Relaxed structures from a DFT study of Co substituting for Si at the (101) twin boundary in MnP-type NiSi

They can include metastable forms and reference structures, such as a clean host or a free molecule. Learned potentials proposed many of the starting structures, and made any amorphous part.

A slab (CoNi112Si111, net moment 1.3 μB), relaxed in r2SCAN with the first 40 atoms held:
224
Lattice="6.6893 7.5588 0 -6.6893 7.5588 0 0 0 38.27" pbc="T T F"
Ni -0.835 4.032 16.086
Ni -0.835 11.591 16.086
Ni 2.51 3.987 16.232
Si -2.513 5.596 16.167
Si 0.843 5.596 16.166
Si 4.176 5.596 16.167
Ni 2.51 11.546 16.232
Si 0.843 13.155 16.166
Ni -5.717 7.916 16.297
Ni -2.641 7.917 16.297
Ni 0.972 7.916 16.297
Ni 4.048 7.916 16.297
Ni -2.233 2.606 17.647
Ni 0.563 2.605 17.648
Ni -2.233 10.165 17.647
Ni 0.563 10.163 17.648
Si -0.835 8.24 17.679
Si 5.854 8.24 17.679
Si -4.179 8.942 17.774
Si 2.51 8.942 17.774
Si -4.178 5.164 18.203
Si 2.511 5.164 18.203
Si -0.835 4.461 18.295
Ni -2.232 6.383 18.331
Ni 0.562 6.382 18.329
Ni 4.457 6.383 18.331
Si -0.835 12.02 18.295
Ni 0.562 13.941 18.329
Ni -2.638 4.144 19.686
Ni 0.971 4.143 19.681
Ni -2.638 11.704 19.686
Ni 0.971 11.702 19.681
Si 0.845 1.825 19.814
Ni -4.18 7.777 19.752
Ni 2.509 7.777 19.752
Si -2.514 9.383 19.81
Si 0.845 9.383 19.814
Si 4.175 9.383 19.81
Ni -0.833 7.823 19.89
Ni 5.856 7.823 19.89
Ni -0.835 3.483 6.493
Ni 2.509 3.48 6.496
Si -4.18 5.721 6.548
Si 2.511 5.721 6.548
Ni -5.849 7.279 6.548
Ni -2.512 7.28 6.549
Ni 0.842 7.279 6.548
Ni 4.179 7.279 6.549
Ni -0.835 11.04 6.493
Ni 2.509 11.039 6.496
Si -0.835 5.725 6.551
Si -0.835 13.283 6.55
Si -0.836 1.274 7.085
Si -4.181 8.832 7.094
Si -0.836 8.831 7.086
Si 2.51 8.832 7.094
Si -2.506 3.148 7.88
Si 0.835 3.147 7.88
Si -2.506 10.706 7.88
Si 0.835 10.706 7.88
Si -2.506 6.268 8.539
Si 0.837 6.268 8.538
Si 4.184 6.268 8.539
Si 0.836 13.827 8.538
Ni -0.835 4.716 8.748
Ni 2.51 4.717 8.748
Ni -0.835 12.275 8.749
Ni 2.509 12.276 8.748
Ni 0.831 0.975 8.788
Ni -2.503 8.533 8.788
Ni 0.832 8.533 8.788
Ni 4.187 8.533 8.788
Ni -4.18 6.922 10.15
Ni 2.51 6.922 10.15
Ni -2.508 3.211 10.178
Ni 0.836 3.211 10.178
Ni -0.835 6.919 10.156
Ni 5.854 6.919 10.156
Ni -2.508 10.77 10.178
Ni 0.836 10.77 10.178
Si -0.837 1.619 10.32
Si -4.181 9.183 10.303
Si -0.837 9.178 10.319
Si 2.509 9.183 10.303
Si -0.834 4.714 10.988
Si 2.511 4.719 10.983
Si -0.834 12.272 10.988
Si 2.511 12.278 10.983
Si -5.854 6.637 11.704
Si -2.505 6.638 11.704
Si 0.835 6.638 11.704
Si 4.184 6.638 11.705
Si 0.837 2.176 12.283
Si -2.505 9.734 12.283
Si 0.837 9.735 12.283
Si 4.184 9.734 12.283
Ni -4.179 8.157 12.445
Ni 2.51 8.157 12.445
Ni -0.834 8.156 12.487
Ni 5.856 8.156 12.488
Ni -2.512 4.43 12.55
Ni 0.845 4.431 12.551
Ni -2.512 11.989 12.55
Ni 0.845 11.99 12.551
Ni -0.836 2.787 13.849
Ni -0.836 10.346 13.848
Ni -4.18 10.383 13.854
Ni 2.509 10.383 13.854
Ni -5.858 6.643 13.975
Ni -2.504 6.643 13.975
Ni 0.832 6.643 13.975
Ni 4.186 6.643 13.975
Si -0.835 5.077 14.112
Si -0.835 12.636 14.112
Si -4.18 5.074 14.173
Si 2.51 5.074 14.173
Si -4.18 8.181 14.673
Si 2.51 8.181 14.673
Si -0.835 8.145 14.798
Si 5.854 8.145 14.798
Si 0.835 2.522 15.405
Si -2.506 10.081 15.405
Si 0.834 10.081 15.405
Si 4.183 10.081 15.405
Si -2.505 6.309 20.57
Si 0.833 6.308 20.57
Si 4.185 6.311 20.574
Si 0.835 13.867 20.569
Si -0.833 4.371 21.177
Si -0.834 11.933 21.181
Si 2.509 4.411 21.305
Si 2.508 11.966 21.301
Si -4.175 8.862 21.808
Si 2.506 8.864 21.81
Si -0.83 1.306 21.868
Si -0.84 8.865 21.866
Ni -2.503 2.868 22.002
Ni 0.837 2.87 22.007
Ni -2.504 10.432 22.012
Ni 0.828 10.429 22.007
Ni -4.18 6.61 22.122
Ni -0.836 6.575 22.127
Ni 2.505 6.614 22.124
Ni -0.831 14.137 22.129
Ni -5.829 8.219 23.441
Ni -2.512 8.22 23.441
Ni 0.828 8.218 23.441
Ni 4.178 8.216 23.427
Ni -0.832 4.372 23.486
Ni 2.507 4.384 23.536
Ni -0.83 11.941 23.495
Ni 2.509 11.931 23.528
Si -2.505 5.954 23.675
Si 0.831 5.963 23.689
Si 4.185 5.957 23.678
Si 0.842 13.522 23.688
Si -2.506 2.854 24.267
Si 0.847 2.861 24.274
Si -2.505 10.428 24.28
Si 0.823 10.42 24.274
Si -4.171 8.512 25.025
Si -0.843 8.507 25.02
Si 2.502 8.493 24.989
Si 5.864 8.487 24.985
Si -4.176 5.403 25.64
Si -0.841 5.396 25.625
Si -0.825 12.971 25.644
Si 2.497 5.42 25.658
Ni -0.826 3.142 25.826
Ni -5.83 6.993 25.818
Ni -2.508 6.992 25.78
Ni 0.81 6.993 25.818
Ni 4.182 6.993 25.782
Ni 2.499 10.704 25.831
Ni 2.514 3.158 25.856
Ni -0.841 10.713 25.851
Ni -0.811 0.926 27.242
Ni -2.505 4.744 27.194
Ni 0.813 4.773 27.198
Ni 4.184 4.764 27.209
Ni 2.487 8.484 27.241
Ni 0.859 12.331 27.199
Ni -4.152 8.495 27.299
Ni -0.863 8.495 27.299
Si 0.861 2.499 27.426
Si 0.813 10.058 27.426
Si 4.183 10.057 27.374
Si -2.507 10.09 27.488
Si -2.507 6.921 28.024
Si 4.182 6.973 28.029
Si -5.78 6.979 28.136
Si 0.763 6.98 28.135
Si -4.178 5.034 28.817
Si -0.836 5.034 28.817
Si 2.487 5.082 28.755
Si -0.812 12.641 28.756
Si -0.906 1.992 29.282
Si 2.581 9.551 29.28
Ni 0.83 3.51 29.465
Si -4.177 9.521 29.476
Si -0.839 9.52 29.477
Ni 0.844 11.068 29.467
Ni -2.508 3.597 29.596
Ni 2.533 7.262 29.55
Ni 5.829 7.262 29.552
Ni -2.508 11.181 29.567
Ni -3.989 7.199 29.677
Ni -1.027 7.198 29.678
Co 4.18 8.671 30.749
Si -2.509 5.748 30.869
Ni -0.343 5.069 31.047
Ni 2.234 5.157 30.959
Ni 2.015 12.63 31.047
Ni -0.562 12.717 30.96
Si 4.18 6.385 31.077
Si -5.87 7.036 31.134
Si 0.854 7.035 31.134
Ni -0.127 1.55 31.249
Ni 1.793 9.111 31.241
Si -2.51 9.786 31.386
Ni -4.467 8.815 31.6
Ni -0.554 8.812 31.602
Si 1.254 3.279 31.724
Si 0.412 10.836 31.724
